{"formula": "SnSi2C3", "sg": "Cm", "case": "+1.5% biaxial strain in the (001) plane, other dimensions held", "xc": "DFT (r2SCAN)", "orientationally averaged effective hole mass (harmonic average) [m₀]": 0.426}
{"formula": "ordered Sn0.5Ge0.5O2", "sg": "Pmn21", "case": "ε_[100] = +0.5%, uniaxial", "xc": "DFT-PBE", "orientationally averaged effective hole mass (harmonic average) [m₀]": 1.506, "ΔE vs. the undeformed cell [meV atom⁻¹]": 0.256, "uniaxial tensile stress (negative in compression) [GPa]": 1.547}
{"formula": "ordered W0.25Mo0.75O3", "sg": "Pm", "case": "ε_[100] = +1.2%, uniaxial", "xc": "rev-vdW-DF2", "orientationally averaged effective hole mass (harmonic average) [m₀]": 1.786, "ΔE vs. the undeformed cell [meV atom⁻¹]": 0.867, "uniaxial tensile stress (negative in compression) [GPa]": 1.907}
{"formula": "MoAsF", "sg": "R3m", "xc": "rVV10", "remark": "doubtful", "orientationally averaged effective hole mass (harmonic average) [m₀]": 1.994}
{"formula": "TiZrBa2O6", "sg": "P4/mmm", "case": "at a pressure of 8 GPa", "xc": "PW91", "remark": "doubtful", "orientationally averaged effective hole mass (harmonic average) [m₀]": 1.182}
{"formula": "CdBeSeTe", "sg": "P3m1", "xc": "DFT-PBE", "orientationally averaged effective hole mass (harmonic average) [m₀]": 0.296}
{"formula": "mercury thiogallate", "sg": "Ama2", "xc": "DFT (r2SCAN)", "orientationally averaged effective hole mass (harmonic average) [m₀]": 0.519, "energy relative to the I-4 ordering [meV atom⁻¹]": 57.01}
{"formula": "HfWO5", "sg": "C2", "case": "+3.6% biaxial strain in the (100) plane", "xc": "DFT (r2SCAN)", "remark": "doubtful", "orientationally averaged effective hole mass (harmonic average) [m₀]": 3.226}
{"formula": "Sr2SeSO2", "sg": "Cc", "xc": "vdW-DF-C09", "orientationally averaged effective hole mass (harmonic average) [m₀]": 1.370}
{"formula": "Pt2CsS3", "sg": "R-3m", "xc": "BLYP", "orientationally averaged effective hole mass (harmonic average) [m₀]": 1.558}
{"formula": "NbScLaNaO6", "sg": "C2/m", "case": "[100] axis strained by +3%, remaining dimensions unchanged", "xc": "DFT-PBEsol", "remark": "doubtful", "orientationally averaged effective hole mass (harmonic average) [m₀]": 3.740}
{"formula": "ZrO2", "sg": "P42/nmc", "xc": "DFT-PBEsol", "remark": "doubtful", "orientationally averaged effective hole mass (harmonic average) [m₀]": 1.555}
{"formula": "NbTaSb2O10", "sg": "Pm", "case": "+2.4% biaxial strain parallel to (001)", "xc": "DFT-PBEsol", "remark": "doubtful", "orientationally averaged effective hole mass (harmonic average) [m₀]": 2.197}
{"formula": "CuInO2", "sg": "R-3m", "case": "on the lattice of CuRhO2", "xc": "DFT-PBEsol", "remark": "doubtful", "orientationally averaged effective hole mass (harmonic average) [m₀]": 1.758}
{"formula": "InY4N5", "sg": "R-3m", "case": "at the lattice parameters of Sc4InN5", "xc": "DFT-PBEsol", "orientationally averaged effective hole mass (harmonic average) [m₀]": 0.397}
{"formula": "TiO2(B)", "sg": "C2/m", "case": "+1.5% uniaxial strain along [010]", "measured": "unstrained TiO2 (anatase, I41/amd): hole mass = 0.8 m_e (298 K)", "xc": "GFN1-xTB (tight binding)", "remark": "doubtful", "orientationally averaged effective hole mass (harmonic average) [m₀]": 4.540}